DFT (r2SCAN) gives chalcopyrite ZnSiP2 (space group I-42d) a ΔH_f of -0.40 eV/atom. As measured, it has a formation enthalpy of -123.9 kJ/mol.

r2SCAN+rVV10 predicts that Mn6Cu4Sr8O15S4 (space group C2/m, monoclinic) has a ΔH_f of -2.27 eV/atom.

DFT (r2SCAN) gives In2TeSe2 (space group I41md, tetragonal) a ΔH_f of -0.62 eV/atom.

r2SCAN+rVV10 gives K7NaPb4Cl16 (space group Cm) a ΔH_f of -1.92 eV/atom.

DFT (r2SCAN) predicts that the Zr-Co-Ni compound Zr4CoNi (space group I422, tetragonal) has a ΔH_f of -0.23 eV/atom.

r2SCAN+rVV10 gives BaSbO2Cl (space group Cmcm) a ΔH_f of -2.39 eV/atom.

OFR2 gives the Mg-Rh compound Mg2Rh (space group I4/mmm, tetragonal) a ΔH_f of -0.37 eV/atom.

r2SCAN+rVV10 gives Gd3AsS2 (space group P-3m1, trigonal) a ΔH_f of -2.14 eV/atom.

DFT (r2SCAN) predicts that cubic Na3PSe4 (space group I-43m, cubic) has a ΔH_f of -0.91 eV/atom.

r2SCAN+rVV10 gives the potassium molybdenum fluoride K2MoF5 (space group Pnma, orthorhombic) a ΔH_f of -2.89 eV/atom.

r2SCAN+rVV10 gives the zirconium gold sulfide Zr3AuS (space group Cmcm, orthorhombic) a ΔH_f of -1.03 eV/atom.

DFT (r2SCAN) gives Th2Zr3Si4 (space group P21/c) a ΔH_f of -0.91 eV/atom.

r2SCAN+rVV10 predicts that GeSi3Te4 (space group Pm-3m) has a ΔH_f of 0.19 eV/atom.

r2SCAN+rVV10 predicts that the lithium manganese iodide Li2Mn3I8 (space group R-3m, rhombohedral) has a ΔH_f of -0.93 eV/atom.

r2SCAN+rVV10 gives stannite-type SnHgCu2S4 a ΔH_f of -0.39 eV/atom.

DFT (r2SCAN) gives Mg2CuZn (space group Cmcm) a ΔH_f of -0.13 eV/atom.

r2SCANh gives Bi15Sc16AlO48 (space group R3) a ΔH_f of -2.57 eV/atom.

DFT (r2SCAN) predicts that fcc Ga (non-spin-polarized) has a ΔH_f of 0.14 eV/atom.

revTPSS predicts that SrMgAg5 (space group I-4m2) has a ΔH_f of -0.16 eV/atom.

r2SCAN+rVV10 gives the Sr-Ir-Zn compound Sr2IrZn (space group R3m, rhombohedral) a ΔH_f of -0.30 eV/atom.

DFT (r2SCAN) predicts that the silver tantalum nitride AgTaN2 (space group I-42d, tetragonal) has a ΔH_f of -0.56 eV/atom.

DFT (r2SCAN) predicts that Sc6Te3Se2 (space group C2/m) has a ΔH_f of -1.29 eV/atom.

r2SCAN+rVV10 gives PbIF (space group P4/nmm, tetragonal) a ΔH_f of -1.69 eV/atom.

r2SCAN+rVV10 gives the tin iridium selenide SnIrSe (space group P21/c, monoclinic) a ΔH_f of -0.41 eV/atom.

r2SCANh gives the yttrium iron chromium oxide Y2FeCrO6 (space group P21/c, monoclinic) a ΔH_f of -3.08 eV/atom.

DFT (r2SCAN) gives SrEr2O4 (space group Pnma) a ΔH_f of -3.71 eV/atom.

DFT (r2SCAN) gives the magnesium gallium vanadium oxide Mg7GaV8O16 (space group P-1, triclinic) a ΔH_f of -2.45 eV/atom.

DFT (r2SCAN) predicts that Sr5W3O14 (space group Aea2) has a ΔH_f of -2.88 eV/atom.

r2SCAN+U predicts that NiSeO3 (space group Pnma, orthorhombic) has a ΔH_f of -1.07 eV/atom. In the lab, NiSeO3 (phase not stated) shows a formation enthalpy of -135.6 kcal/mol, or -1.176 eV/atom (298 K).

hybrid DFT (HSE06) predicts that BaCu2SiS4 (space group P3121) has a ΔH_f of -1.11 eV/atom.

DFT (r2SCAN) predicts that LuYO2(O2) (space group Cm) has a ΔH_f of -3.21 eV/atom.

r2SCAN+U predicts that the vanadium oxide V9O22 (space group P-1, triclinic) has a ΔH_f of -2.28 eV/atom.